Computed values

BaCa6Mg in R-3m by r2SCAN → interband imaginary permittivity ε″ at 3 eV 2.1, interband imaginary permittivity ε″ at 5 eV 2.8
Au<sub>2</sub>AgRbS<sub>2</sub> in C2/m by HSE06 → calculated smallest valence-to-conduction band separation at the same k-point 2.52 eV, calculated E<sub>g</sub> (with SOC) 2.09 eV, calculated lowest direct bandgap including spin-orbit interaction 2.40 eV
ZrInNiS<sub>3</sub> in P-1 by r2SCAN → average Bader charge of Ni 0.44 e, average Bader charge of In 0.78 e, average Bader charge of Zr 2.07 e, average Bader charge of S -1.10 e
La3N2Cl in P63/mmc by r2SCAN → average Bader charge of La 1.51 e, average Bader charge of N -1.84 e, average Bader charge of Cl -0.86 e
NbPt8Al2 in C2/m by r2SCAN → N(E<sub>F</sub>) with SOC 0.62 per eV per atom, cohesion energy calculated with SO coupling 5.66 eV/atom
Sr6Ni2RuO12 in C2/m by r2SCAN+U → Bader volume averaged over Sr sites 16.1 Å^3, Bader volume averaged over Ni sites 7.2 Å^3, Bader volume averaged over Ru sites 9.2 Å^3, Bader volume averaged over O sites 13.1 Å^3
ZnYRbBr<sub>6</sub> in P312 by r2SCAN+rVV10 shifted to the HSE06 gap → zero-frequency electronic refractive index 1.79, electronic dielectric constant 3.20, refractive index at 589 nm 1.83, long-wavelength birefringence 0.029, optical anisotropy Δn (589 nm) 0.036, constringence 28
V<sub>2</sub>Co<sub>3</sub>O<sub>8</sub> in Cmc2<sub>1</sub> by r2SCAN+U → average Bader charge of Co 1.47 e, average Bader charge of V 2.28 e, average Bader charge of O -1.12 e
Al<sub>15</sub>YEr<sub>4</sub> in R-3m by r2SCAN (remark: metallic, and in good metals electrons carry most of the heat) → carrier thermal conductivity at 300 K according to the Wiedemann–Franz law 40 W/mK, Pugh's ratio B/G 1.24, longitudinal elastic wave velocity (v<sub>l</sub>) 5.78 km/s, shear-wave speed c<sub>s</sub> 3.60 km/s, v<sub>m</sub> 3.97 km/s, T<sub>D</sub> 445 K, minimal lattice thermal conductivity (k<sub>min</sub>) 1.0 W/mK
1T-NbSe<sub>2</sub> by r2SCAN+rVV10 → bulk modulus B 44 GPa [experiment: NbSe2 (P63/mmc): bulk modulus = 41 GPa]
MnHfAs<sub>2</sub>O<sub>8</sub> in I-4m2 by r2SCAN+U → G 71.7 GPa, Young's modulus 188 GPa, Poisson ratio (ν) 0.31, crystal density 6.05 g cm⁻³, modulus of hydrostatic compression 161 GPa, universal anisotropy index A^U 1.0
PuFrO<sub>4</sub> in P4/mmm by r2SCAN+U → ΔE<sub>hull</sub> 26 meV per atom, crystal density 7.75 g cm⁻³
Ca3Pd8Sb in R3m, 121Sb Mössbauer spectrum by r2SCAN → antimony isomer shift referenced to InSb -1.33 mm/s, quadrupole coupling eQV_zz at the Sb site -1.34 mm/s, EFG tensor eigenvalue V<sub>zz</sub> for Sb 3.05 ×10²¹ V/m², electric field gradient asymmetry η at the antimony nucleus 0.00
PdRhMnSc in F-43m by r2SCAN+SOC → spin magnetisation 0.84 T
NbTa<sub>2</sub>Se<sub>6</sub> in C2/m by r2SCAN+rVV10 → calculated E<sub>g</sub> (with SOC) 0.00 eV
Ag<sub>3</sub>In<sub>2</sub>P<sub>3</sub>O<sub>12</sub> in C2/c by r2SCAN → volume 12.3 Å³/atom